crystal	space group	case	theory	remark	result
amorphous InGaZnO4	-	O atom (bonded to 1 In, 1 Ga and 2 Zn; to 1 In, 1 Ga and 1 Zn without the defect; 3.07 Å from the defect) at interstitial H (charge -1; as H on metal; nearest metals Ga at 1.7 Å, Zn at 1.7 Å, Ga at 3.0 Å, In at 3.3 Å and Ga at 3.4 Å)	r2SCAN	not checked against measurements; a learned potential made the glass; the structure isn't a minimum in HSE06; usually not the lowest form at this charge; without the cell's charged background, about 0.2 eV higher per unit of positive charge; with the core hole its sign may differ	ΔEB(O 1s, initial state) with respect to the pristine-film O average 0.59 eV; initial-state O 1s core-level shift (CLS) from the same atom's binding energy in the pristine structure 0.32 eV
transition state in the aqueous cleavage of the Si-C bond of SiF-CH2 at a corner of the cage Si4(CH2)6, whose other corners bear H (a cluster model of SiC) by acid hydrolysis with H3O⁺	-	3 further explicit waters, etchant at 1 mol/L, direct path with no adduct; at this point: Si-O forms, Si-C breaks and 4 H transfers	ωB97M-V/SMD//B3LYP-D4	-	Si–C(leaving group) Wiberg bond index 0.31; charge of the central Si in Knizia's intrinsic atomic orbital scheme 1.72 e; IAO-derived partial atomic charge on the C being displaced -0.99 e; Wiberg bond index (WBI) for the incipient Si–O bond 0.03
amorphous GaZnO_x (Ga/Zn = 1/1)	-	Zn atom (neighbours O at 1.92, 1.95 and 1.96 Å; H at 1.63 Å; nearest metal Zn at 2.99 Å; 1.63 Å from the defect) at an O vacancy holding two H (charge +2; as one H on metal and a hydroxyl; the missing O was bonded to 2 Ga and 1 Zn; nearest metals Ga at 1.7 Å, Ga at 2.1 Å, Zn at 2.2 Å, Zn at 3.3 Å and Zn at 3.5 Å)	r2SCAN ΔSCF	not checked against measurements; a learned potential made the glass; without the cell's charged background, about 0.2 eV higher per unit of positive charge	Zn 2p binding energy relative to the average for zinc in the defect-free film 0.55 eV
Cu(CH3N(CH3)CH2CH(CH2)O)* → Cu* + CH3N(CH3)CH2CH(CH2)O* on θ-CuAl2(001) (Al termination)	-	-	harmonic transition-state theory on optB88-vdW//rev-vdW-DF2	the same calculation in rev-vdW-DF2 missed its lab check on barriers; the surface itself rearranges	lg(k_rev/s⁻¹) at 300 °C, site-normalised, unit coverages 7.0
C14 Laves phase KPb2	-	geometry optimized at the r²SCAN level	LAK + Boltzmann transport with a constant mean free path	not checked against measurements	[ρ(B) − ρ(0)]/ρ(0) (orbital, B ⊥ J, mean of three axes, Bλ = 100 T nm) 2.4 %; [ρ(B) − ρ(0)]/ρ(0) (orbital, B ⊥ J, mean of three axes, Bλ = 1000 T nm) 58 %; longitudinal orbital magnetoresistance Δρ/ρ at Bℓ = 100 T nm, averaged over three axes 0.72 %; longitudinal orbital magnetoresistance Δρ/ρ at Bℓ = 1000 T nm, averaged over three axes 14 %
a single Mo adatom at a B step (with a triangular microfacet) of Al(111)	-	-	PBEsol	the same calculation in r2SCAN+rVV10 missed its lab check on metal adatoms; the adatom is metastable, as it's lower once it enters or rearranges the surface; functionals disagree on its spin	E_ads(step foot) relative to the gas-phase atom (negative = exothermic) -5.246 eV
clean Ru(0001)	-	reaction Ru(chd)(CO)3 → Ru(chd)(CO)2* + CO* (Ru(chd)(CO)3 = tricarbonyl(1,3-cyclohexadiene)ruthenium) at a full inhibitor layer of pyridine (bound by pyridine → pyridine*; 2.5 per nm²), 1.57 nm² surface unit cell, gas-phase pressure of 10 Pa	transition-state theory on r2SCAN+rVV10	not checked against measurements; from a constrained structure, not a true saddle; the inhibitors move aside, over an unknown barrier; the rate leaves out the wait in a deeper state, so may be far too fast; the top may be a constrained point on the way into the layer; with estimated vibrations	activation energy of the reaction from the adsorbed state, from the local Arrhenius slope at 250 °C 1.02 eV; log10(A / s⁻¹) for the reaction from the adsorbed state at 250 °C 10.6; log10(k/s⁻¹) from the adsorbed state at 250 °C 0.8; log10 of the rate constant of the reverse reaction in s⁻¹ at 250 °C -16.2; log10 of the probability of reaction per gas-surface collision at 250 °C -11.4
aqueous oxidation of the Si-Si bond of SiH(OH)-SiH2 in the ring SiH(OH)(SiH2)4 (a cluster model of amorphous silicon) by peracetic acid	-	reactants plus 3 explicit H2O, etchant conc. 1 M, multistep oxidative route	B3LYP-D4/C-PCM	this method missed its lab check	Gibbs energy change at 25 °C on going from the structure at the foot of the ωB97M-V barrier to the one at its top 69.4 kJ/mol
3C-SiC (space group F-43m) doped with 1.5×10²¹ cm⁻³ Sn occupying 3.12% of the C sites	-	periodically repeated neutral dopants, lattice constants fixed at the undoped r2SCAN values, no SOC	HSE06 on r2SCAN geometries	not checked against measurements; the valence band edge is ill-defined	calculated mean energy of the lowest impurity band in the gap (above the valence band edge) 0.37 eV; calculated bottom of the lowest impurity band in the gap (above the valence band edge) 0.37 eV; calculated top of the lowest impurity band in the gap (above the valence band edge) 1.08 eV; filling of the lowest impurity band in the gap 100 %; share on Sn of the lowest impurity band in the gap 37 %; share on Sn's neighbors of the lowest impurity band in the gap 22 %
pair of neutral Ar atoms in vacuum	-	state: lowest found, energy reference: free atoms	scalar-relativistic CCSD(T)	the same calculation in r2SCAN missed its lab check on noble gases' repulsion below 80 eV	E_int at R = 1.2 Å 47.06 eV; E_int at R = 1.3 Å 36.14 eV; E_int at R = 1.4 Å 27.98 eV; E_int at R = 1.5 Å 21.25 eV; E_int at R = 1.6 Å 15.93 eV; E_int at R = 1.8 Å 8.671 eV
α-quartz SiO2	P3221	C on O's site next to P on Si's site, charge +1, spin 1, about C1 symmetry, nucleus: O with 1 P at 1.53 Å and 1 Si at 1.68 Å, 2.66 Å from the atom with the most spin	HSE06	-	p-orbital spin population in the atom's PAW sphere 0.042 electrons
clean TiN(100) slab	-	surface N atom (bonded to 5 Ti, and to C of the adsorbate; 0.4 Å above the adsorbate-free surface's top heavy atom) beside intact adsorbed tBuCOOH, adsorbed at an areal density of 0.86/nm²	r2SCAN on r2SCAN+rVV10 geometries	at best metastable, as a reacted form is lower	ground-state Bader charge of N -1.56 e; Bader charge on core-ionised N, counting the hole's positive charge -1.34 e
gas-phase reaction PH2(iBu) → PH3 + Me2C=CH2	-	-	ωB97M(2)//PBE0-D3(BJ)	not checked against measurements	enthalpy of activation at 298 K (one step) 294.5 kJ/mol
sellaite (MgF2)	-	Sc on the Mg site (Sc(Mg))	HSE06	this method missed its lab check	highest stable defect charge state 1 e; lowest stable net charge 0.00 e
wurtzite InN	-	H on the N site (H(N)), defects of charge +2 at 1 × 10²⁰ cm⁻³, no scattering by free electrons or holes	HSE06 (partly with r2SCAN force constants) + T-matrix and Boltzmann transport	the same calculation in r2SCAN missed its lab check on dopants that give free carriers; rough, as an atom is too loosely held to be harmonic	average inverse relaxation time for phonon-defect scattering at 0.5 THz (mass term only) 0.00022 ns⁻¹; average inverse relaxation time for phonon-defect scattering at 1 THz (mass term only) 0.0034 ns⁻¹; average inverse relaxation time for phonon-defect scattering at 1.5 THz (mass term only) 0.016 ns⁻¹; average inverse relaxation time for phonon-defect scattering at 2 THz (mass term only) 0.050 ns⁻¹; average inverse relaxation time for phonon-defect scattering at 3 THz (mass term only) 0.38 ns⁻¹; average inverse relaxation time for phonon-defect scattering at 4 THz (mass term only) 0.30 ns⁻¹
the gas-phase reaction [In(OMe)3]2 → 2 In(OMe)3	-	-	PBE0-D3(BJ)	not checked against measurements	ΔH_diss at 298 K 216.4 kJ/mol; reaction entropy at a temperature of 298 K and a pressure of 1 bar 193 J/(mol K)